Simulation summary

## 6H SiC(0001)B on Imma MgB7(001)
r²SCAN+rVV10 results
work of separation per unit area: 4.72 J m⁻²
minimum interfacial distance: 1.59 angstrom
interface dipole: 1.01 eV

## β-AlIn0.25Ga0.75O3/β-AlGaO3 on β-AlGaO3(−201)
a dielectric-dependent hybrid + SOC results
electron barrier from β-AlIn$_{0.25}$Ga$_{0.75}$O$_{3}$ into β-AlGaO$_{3}$: 0.263 eV
theoretical band gap E$_{g}$ of β-AlIn$_{0.25}$Ga$_{0.75}$O$_{3}$: 5.849 eV
theoretical band gap E$_{g}$ of β-AlGaO$_{3}$: 6.335 eV

## Sc$_{2}$Sn$_{2}$O$_{7}$/Si interface
dielectric-dependent PBE0 results
remark: a learned potential made the glass; this method failed its lab check
theoretical E$_{g}$ of the dielectric: 4.219 eV

## Ca–CdS(10$\bar{1}$0) interface
r²SCAN with HSE06 band edges results
remark: this method failed a lab check: a barrier's change between two contacts on one III–V crystal; this method failed a lab check: a barrier's change between two nitrides or other such compounds on Si or Ge
Schottky barrier to the conduction band: -0.26 eV
Schottky barrier to the valence band: 2.42 eV

## In$_{0.8125}$Ga$_{0.1875}$As/In$_{0.1875}$Al$_{0.125}$Ga$_{0.6875}$Sb heterojunction (substrate: InAs(110))
HSE06 + SOC results
electron barrier from In$_{0.8125}$Ga$_{0.1875}$As into In$_{0.1875}$Al$_{0.125}$Ga$_{0.6875}$Sb: 1.064 eV
hole barrier from In$_{0.8125}$Ga$_{0.1875}$As into In$_{0.1875}$Al$_{0.125}$Ga$_{0.6875}$Sb: -0.630 eV
theoretical band gap E$_{g}$ of In$_{0.8125}$Ga$_{0.1875}$As: 0.213 eV
theoretical band gap E$_{g}$ of In$_{0.1875}$Al$_{0.125}$Ga$_{0.6875}$Sb: 0.647 eV

## Sc$_{3}$RuC$_{4}$–ZnO(000$\bar{1}$) interface
r2SCAN meta-GGA results
interfacial energy per unit area (γ$_{int}$): -4.64 J m⁻²

## Pnma ZrGe(001) on Pnma YF3(101)
r²SCAN+rVV10 results
minimum interfacial distance: 2.14 angstrom
interface dipole: 0.49 eV

## C$_{49}$-TiSi$_{2}$–Cd$_{2}$SeTe(001) interface
r2SCAN meta-GGA results
interfacial energy per unit area (γ$_{int}$): 0.38 J m⁻²

## monoclinic TaTe$_{2}$(20$\bar{1}$) grown on fluorite-type NiSi$_{2}$(111)
r²SCAN+rVV10 results
work of separation per unit area: 0.73 J m⁻²
minimum interfacial distance: 2.63 angstrom
contact potential: 0.24 eV

## Hf$_{0.8}$Sc$_{0.2}$O$_{1.9}$/4H-SiC interface
r²SCAN with hybrid band edges results
remark: a learned potential made the glass; this method failed a lab check: barrier for electrons
electron barrier from 4H-SiC into Hf$_{0.8}$Sc$_{0.2}$O$_{1.9}$: 0.896 eV

## BiOI/In2Se3-oct bilayer
HSE06 with r²SCAN's spin-orbit shift results
theoretical band gap E$_{g}$ of In$_{2}$Se$_{3}$-oct: 1.504 eV
theoretical band gap E$_{g}$ of BiOI: 2.015 eV

## Cmm2 V2MoO8(010) on Fd-3m Si(110)
r²SCAN+rVV10 results
work of separation per unit area: 2.54 J m⁻²
minimum interfacial distance: 1.68 angstrom
interface dipole: 1.51 eV

## HfSeS/ZrS$_{2}$ bilayer
r²SCAN+rVV10 results
interface binding energy: 13.56 meV/Å²
vdW gap width: 3.322 angstrom
interface dipole: -0.031 eV

## SiTiO$_{4}$/InGaP$_{2}$ interface
r2SCAN meta-GGA results
remark: a learned potential made the glass; this method failed its lab check
volumetric mass density of the gate dielectric: 2.429 g/cm3
insulator's high-frequency relative permittivity ε$_{∞}$: 2.849

## Ti$_{3}$Pd/ZrO$_{2}$ gate stack
r2SCAN meta-GGA results
remark: a learned potential made the glass
work function Φ of the detached electrode: 3.691 eV
unrelaxed W$_{ad}$: 4.061 J m⁻²

## largely disordered NiY/ZrO$_{2}$ gate stack, with 2 interfacial O atoms per nm²
r2SCAN meta-GGA results
remark: a learned potential made the glass; this method failed its lab check
eWF: 3.638 eV

## cubic Pd$_{13}$Te$_{3}$(100) grown on rock-salt TbAs(100)
r²SCAN+rVV10 results
work of separation per unit area: 2.17 J m⁻²
minimum interfacial distance: 2.41 angstrom
contact potential: 0.72 eV

## O interstitial at the Er$_{3}$Si$_{5}$(0001)/Si(111) interface, areal density 1.3 × 10¹⁴ cm⁻²
HSE06 hybrid DFT results
remark: another sort of site lies lower; a coarse k-mesh; an idealized interface; the same calculation in r2SCAN failed its lab check
ΔSBH for electrons (doped − undoped): 0.09 eV

## hexagonal AlN(11$\bar{2}$0) grown on monoclinic Nb$_{2}$O$_{5}$(100)
r²SCAN+rVV10 results
work of separation per unit area: 2.65 J m⁻²
minimum interfacial distance: 1.81 angstrom
interface dipole: -1.23 eV

## F-43m AlP(111)A on R3m InSe(0001)
r²SCAN+rVV10 results
work of separation per unit area: 0.60 J m⁻²
minimum interfacial distance: 2.22 angstrom
interface dipole: -0.23 eV

## amorphous Ta0.8Ba0.2O2.2 on 4H-SiC
dielectric-dependent PBE0 results
remark: a learned potential made the glass
theoretical E$_{g}$ of the dielectric: 5.702 eV

## NaNbO$_{3}$/K$_{0.5}$Ag$_{0.5}$TaO$_{3}$ heterojunction (substrate: SrTiO$_{3}$(001))
a dielectric-dependent hybrid + SOC results
hole barrier from NaNbO$_{3}$ into K$_{0.5}$Ag$_{0.5}$TaO$_{3}$: -0.391 eV
theoretical band gap E$_{g}$ of NaNbO$_{3}$: 3.481 eV
theoretical band gap E$_{g}$ of K$_{0.5}$Ag$_{0.5}$TaO$_{3}$: 3.496 eV

## rhombohedral AlF$_{3}$(10$\bar{1}$1) covered by orthorhombic TaNi$_{3}$(001)
r²SCAN+rVV10 with HSE06 band edges results
remark: this method failed a lab check: a barrier's change between two metals on one substrate
Schottky barrier to the conduction band: 3.97 eV
Schottky barrier to the valence band: 6.78 eV

## orthorhombic SrNb$_{6}$O$_{16}$(010) covered by hexagonal YCu$_{5}$(10$\bar{1}$0)
r²SCAN+rVV10 with HSE06 band edges results
remark: this method failed a lab check: a barrier's change between two metals on one substrate
Schottky barrier to the conduction band: 0.01 eV
Schottky barrier to the valence band: 3.13 eV

## Co(0001)/BeO(11$\bar{2}$0) stack
r²SCAN+rVV10 results
remark: this method failed a lab check: a work of adhesion's change between two substrates
interface separation energy: 0.82 J m⁻²
work of adhesion W$_{ad}$ (at most 2γ_metal): 0.82 J m⁻²
Young contact angle θ$_{Y}$: 133 degrees

## Hg$_{0.0625}$Zn$_{0.9375}$Se/GaAs heterojunction (substrate: GaAs(110))
HSE06 + SOC results
hole barrier from Hg$_{0.0625}$Zn$_{0.9375}$Se into GaAs: -0.821 eV
theoretical band gap E$_{g}$ of Hg$_{0.0625}$Zn$_{0.9375}$Se: 2.078 eV
theoretical band gap E$_{g}$ of GaAs: 1.304 eV

## rhombohedral Zr$_{3}$O(0001) grown on L12 HfIr$_{3}$(111)
r²SCAN+rVV10 results
work of separation per unit area: 5.54 J m⁻²
minimum interfacial distance: 2.63 angstrom
contact potential: -0.50 eV

## crystalline Zr3Tc on amorphous Al2O3
r2SCAN meta-GGA results
remark: a learned potential made the glass; this method failed its lab check
eWF: 3.931 eV

## hexagonal Mg(0001) grown on orthorhombic Ta$_{3}$S$_{2}$(010)
r²SCAN+rVV10 results
work of separation per unit area: 0.64 J m⁻²
minimum interfacial distance: 2.43 angstrom
contact potential: -1.09 eV

## PtSi(110)/Si(111) contact with In dopant atoms on interfacial Si sites, areal density 1.3 × 10¹⁴ cm⁻²
HSE06 hybrid DFT results
remark: an idealized interface; the same calculation in r2SCAN failed its lab check
n-type Schottky barrier Φ$_{Bn}$: 0.65 eV
hole barrier height: 0.50 eV

## crystalline TaVN2 on amorphous HfO2
r2SCAN meta-GGA results
remark: a learned potential made the glass
work function Φ of the detached electrode: 2.979 eV
unrelaxed W$_{ad}$: 2.445 J m⁻²

## RuZn$_{3}$–SiGe(110) interface
r²SCAN with HSE06 band edges results
remark: this method failed its lab check
Schottky barrier to the conduction band: 0.79 eV
Schottky barrier to the valence band: 0.25 eV